Simulation summary

[DD-PBE0 on r²SCAN geometries] Na interstitial in a-Al2O3, q = +1 e, Fermi level in mid-gap, arithmetic mean over the global-minimum sites of the cells (remark: not checked against measurements; a learned potential made the glass): solution energy (against a free Na atom) = -2.98 eV
[RPBE on r²SCAN geometries] TiAlN2 (titanium aluminum nitride) (space group I41/amd, #141), W interstitial, atomically ordered alloy (remark: not checked against measurements; it pushes an atom of Al off its site): solution energy (against bulk W) = 9.83 eV
[RPBE on r²SCAN geometries] nickel monoaluminide (space group Pm-3m, #221), Ni-site Rh, rich limits from the elemental reference phases or the onset of spontaneous vacancy formation, neglecting secondary compound phases (remark: not checked against measurements): solution energy (Ni-rich, Rh from bulk Rh) = -0.63 eV, solution energy (Al-rich, Rh from bulk Rh) = -1.67 eV
[r²SCAN on r²SCAN+rVV10 geometries] organosilicate glass (SiCOH) with one methyl group to three Si (modelled as Si30C10O55H30), one Cl2 molecule, at one cell's lowest site, centred 2.39 Å from the nearest atom of the undisturbed glass, closest contact Cl to H 2.69 Å (remark: not checked against measurements; the glass is a bond-switching model): solution energy (from the free gas, negative if bound) = -0.13 eV
[rev-vdW-DF2 on r²SCAN+rVV10 geometries] glassy SiO2 of low density, one He atom, most stable site in a single supercell, center 3.04 Å from the nearest unperturbed host atom, shortest guest–host distance d(He–O) = 3.04 Å (remark: not checked against measurements; the glass is a bond-switching model): solution energy (from the free gas, negative if bound) = -0.05 eV
[r²SCAN+rVV10 on rescaled r²SCAN geometries] tungsten (space group Im-3m, #229), C interstitial, C at the most stable site, with 6 W neighbors, diamond reference (remark: the same calculation in r2SCAN missed its lab check on heats of solution): solution energy (without zero-point energy) = 2.06 eV
[rev-vdW-DF2 on r²SCAN+rVV10 geometries] a-Si4O5N2, one HF molecule, most stable site in a single supercell, center 2.57 Å from the nearest unperturbed host atom, shortest guest–host distance d(H–O) = 1.63 Å (remark: not checked against measurements; a learned potential made the glass; for the intact gas, which may also react with the glass): solution energy (from the free gas, negative if bound) = -0.50 eV
[DD-PBE0 on r²SCAN geometries] an extra Ca atom in fluorosilicate glass (SiOF) with 7% F, charge 0, mean over cells' lowest sites (remark: not checked against measurements; the glass is a bond-switching model): solution energy (against a free Ca atom) = -1.79 eV
[PBEsol on r²SCAN geometries] ruthenium aluminide (space group Pm-3m, #221), Ru-site Ni, rich limits from the elemental reference phases or the onset of spontaneous vacancy formation, neglecting secondary compound phases (remark: not checked against measurements): solution energy (Ru-rich, Ni from bulk Ni) = -0.32 eV, solution energy (Al-rich, Ni from bulk Ni) = -1.57 eV
[r²SCAN+rVV10 on r²SCAN geometries] Al atom dissolved interstitially in amorphous SiBCN with 8% H content, q = +1 e, Fermi level in mid-gap, arithmetic mean over the global-minimum sites of the cells (remark: not checked against measurements; the glass is a bond-switching model; the guest binds to a flaw of the glass in some cells; the glass settled further in some cells): solution energy (against bulk Al) = -2.37 eV, solution energy (against a free Al atom) = -6.11 eV
[RPBE on r²SCAN geometries] cobalt disilicide (space group Fm-3m, #225), Co-site Cu (remark: not checked against measurements): solution energy (against bulk Cu and bulk Co) = 1.27 eV
[r2SCAN] titanium disilicide (space group Fddd, #70), Si-site Zn, rich limits from the elemental reference phases or the onset of spontaneous vacancy formation, neglecting secondary compound phases (remark: not checked against measurements): solution energy (Ti-rich, Zn from bulk Zn) = 0.27 eV, solution energy (Si-rich, Zn from bulk Zn) = 1.07 eV
[r²SCAN+rVV10 on rescaled r²SCAN geometries] tungsten mononitride (space group Pm-3m, #221), H interstitial, most stable position, H coordination: 6 W, H source: H2(g) (remark: not checked against measurements): solution energy (without zero-point energy) = 0.08 eV, solution energy (with zero-point energy from r2SCAN) = 0.08 eV
[RPBE on r²SCAN geometries] titanium carbide (space group Fm-3m, #225), Mn interstitial (remark: not checked against measurements): solution energy (against bulk Mn) = 5.96 eV
[rev-vdW-DF2 on r²SCAN+rVV10 geometries] porous OSG (SiCOH) network of composition Si27C18O45H54 with three Si atoms for every two methyl groups, one HCl molecule, most stable site in a single supercell, center 2.74 Å from the nearest unperturbed host atom, shortest guest–host distance d(H–O) = 1.79 Å (remark: not checked against measurements; the glass is a bond-switching model): solution energy (from the free gas, negative if bound) = -0.44 eV
[r²SCAN on r²SCAN+rVV10 geometries] amorphous MgSiO3, one H2 molecule, at one cell's lowest site, centred 2.22 Å from the nearest atom of the undisturbed glass, closest contact H to Mg 2.21 Å (remark: not checked against measurements; a learned potential made the glass): solution energy (from the free gas, negative if bound) = -0.03 eV